First-principles data

| Compound | Symmetry | Functional | Bulk modulus [GPa] |
|---|---|---|---|
| ScBiO4 | P2/c | PET-OMat-S+D3(BJ) (machine-learned potential) | 140 |
| Pt3Tl | Pm-3m | PET-OMAD-S (machine-learned potential) | 206 |